Simulation summary

At the r2SCAN+rVV10 level, tetragonal Ag(XeF2)2(PF6) (I4/mcm) shows a mean Bader basin volume (Ag) of 17.9 Å³, a mean Bader basin volume (P) of 2.2 Å³, a mean Bader basin volume (Xe) of 29.7 Å³ and a mean Bader basin volume (F) of 13.4 Å³.
According to r2SCAN shifted to the HSE06 gap, TbY3S6 (P21/m) (remark: 4f levels left out) has a calculated onset above band gap of 0.63 eV, an onset of direct absorption at 10 per μm of 3.71 eV, a direct absorption at 589 nm of 0.014 per μm and an efficiency of an ideal solar cell 0.5 μm thick by direct absorption of 8.7 %.
At the r²SCAN level, tetragonal Rh5Zn4Sn (P4/mmm) shows an electrons per atom (filled shells, Rh 4d) of 8.7, a band centre from the Fermi level (filled shells, Rh 4d) of -2.25 eV, an electrons per atom (filled shells, Zn 3d) of 10, a band centre from the Fermi level (filled shells, Zn 3d) of -6.83 eV, an electrons per atom (filled shells, Sn 5s) of 1.2 and a band centre from the Fermi level (filled shells, Sn 5s) of -9.19 eV.
According to r²SCAN, trigonal LaAg8Sn3 (P3m1) has a volume of 21.0 Å³/atom.
At the r²SCAN level, Rb3NaTiO4 (P21/c) shows a volume of 19.1 Å³/atom.
At the r²SCAN level, tetragonal MgZnGa5 (P4/mmm) shows a formation energy of 0.04 eV/atom.
According to r²SCAN, triclinic Fe4Ge (P-1) has a bulk modulus of 167 GPa.
At the r2SCAN with spin–orbit coupling level, AsP5 (Cm) shows a valence spin splitting of 5 meV, a conduction spin splitting of 0.00 meV and a conduction spin splitting coefficient α of 0.16 eV Å.
At the r²SCAN level, bct tin (I4/mmm) shows a resistivity times mean free path along worst axis of 6.72 ×10⁻¹⁶ Ω m².
At the HSE06 level, monoclinic YCuS2 (P2_1/c) shows a calculated least direct gap of 2.25 eV and a calculated band gap with spin-orbit coupling of 2.25 eV.
At the r2SCAN+rVV10 level, rhombohedral MnCr4Te8 (R-3m) shows an electrons per atom (filled shells, Te 5p) of 4.4 and a band centre from the Fermi level (filled shells, Te 5p) of -2.65 eV.
At the r²SCAN level, hexagonal Nb4GeC2P (P-6m2) shows an electrons per atom (filled shells, C 2p) of 3.2, a band centre from the Fermi level (filled shells, C 2p) of -4.67 eV, an electrons per atom (filled shells, P 3p) of 3.6 and a band centre from the Fermi level (filled shells, P 3p) of -4.24 eV.
At the r2SCAN+rVV10 level, InAlF4 (C2/m) shows a mean Bader charge (In) of 0.90 e, a mean Bader charge (Al) of 2.63 e and a mean Bader charge (F) of -0.88 e.
According to r²SCAN, tetragonal HfRhPtAl (I-4m2) has a volume of 15.7 Å³/atom.
According to r2SCAN+rVV10, orthorhombic BaCa3Ni (Pmn2_1) has a formation energy of 0.01 eV/atom.
According to r²SCAN, hexagonal Li8SiO6 (octalithium silicate) (P6_3cm) has a shear modulus of 61.8 GPa, a Young's modulus of 149 GPa, a Poisson ratio of 0.21, a density of 2.24 g/cm³, a hydrostatic bulk modulus of 84.6 GPa and a universal anisotropy index of 0.05.
According to r²SCAN, tetragonal ScAu8Zn4 (I4/mmm) has a field gradient Vzz (Sc) of 3.18 ×10²¹ V/m², a field gradient's asymmetry (Sc) of 0.00, a quadrupole coupling size (Sc) of 16.9 MHz, a highest NQR line (Sc) of 3.63 MHz, a field gradient Vzz (Zn) of 2.73 ×10²¹ V/m² and a field gradient's asymmetry (Zn) of 0.44.
At the r2SCAN+rVV10 level, monoclinic Cu(O2)F2 (C2/m) shows an energy above hull of 54 meV/atom, a cohesive energy of 3.41 eV/atom and a density of 3.40 g/cm³.
According to r²SCAN, orthorhombic Zr6Zn5Sn (Immm) has a plasma frequency of 3.01 eV, a rms Fermi velocity of 3.00 ×10⁵ m/s, a resistivity times mean free path of 18.0 ×10⁻¹⁶ Ω m², a lowest plasma frequency of 2.74 eV, a highest plasma frequency of 3.28 eV and a resistivity times mean free path along best axis of 14.7 ×10⁻¹⁶ Ω m².
At the r²SCAN level, tetragonal FeRh3Al2 (P4/mmm) shows a nearest neighbours (Rh–Al) of 2.57 Å and a nearest neighbours (Fe–Rh) of 2.60 Å.
At the HSE06 level, Cs2TlRuI6 (R-3) shows a calculated least direct gap of 1.78 eV.
At the r2SCAN+rVV10 level, NO2F (P21/c) shows an electron density of states mass of 8.6 m_e, an effective density of conduction states at 300 K of 6.3e+20 per cm³, a distance to the next conduction band of 0.00 eV, a hole mass of 12 m_e, a hole density of states mass of 15 m_e and an effective density of valence states at 300 K of 1.5e+21 per cm³.
According to r²SCAN, trigonal FrAsP2O8 (P-3) has an electrons per atom (filled shells, O 2p) of 5.0 and a band centre from the valence band top (filled shells, O 2p) of -2.82 eV.
At the r²SCAN level, cubic NaRa4Bi3O12 (Im-3m) shows a mean Bader basin volume (Na) of 7.6 Å³, a mean Bader basin volume (Ra) of 26.4 Å³, a mean Bader basin volume (Bi) of 12.3 Å³ and a mean Bader basin volume (O) of 14.6 Å³.
According to r²SCAN, Sm2Zn6Ge3 (P-62m) has a resistivity times mean free path along worst axis of 72.6 ×10⁻¹⁶ Ω m².
At the r²SCAN level, trigonal NaHgRhF6 (P-31c) shows a distance to the next valence band of 0.00 eV.
According to r²SCAN, monoclinic Tl2AgBiF6 (C2/m) has an electron mass (at 11° from the normal to the bc plane) of 0.66 m_e, an electron mass (along b) of 0.99 m_e and an electron mass (at 11° from c) of 3.3 m_e.
According to r2SCAN+rVV10, tetragonal LiGaPo2 (I-42d) has an electron mass (in the ab plane) of 0.14 m_e and an electron mass (along c) of 0.13 m_e.
At the r²SCAN level, ScHfZnGa (F-43m) shows an interband ε2 (3 eV) of 16 and an interband ε2 (5 eV) of 6.7.
According to r²SCAN, hexagonal La3AgAl3Si2 (P-62m) has a shear modulus of 28.6 GPa, a Young's modulus of 75.9 GPa, a Poisson ratio of 0.33, a density of 5.34 g/cm³, a hydrostatic bulk modulus of 71.6 GPa and a universal anisotropy index of 5.7.
According to HSE06, Cs3NiCl7 (P4/mbm) has a calculated band gap of 1.80 eV.
According to r2SCAN+U, Li5Fe5Ti2O12 (C2) has a nearest neighbours (Ti–O) of 1.96 Å, a nearest neighbours (Fe–O) of 2.03 Å and a nearest neighbours (Li–O) of 2.03 Å.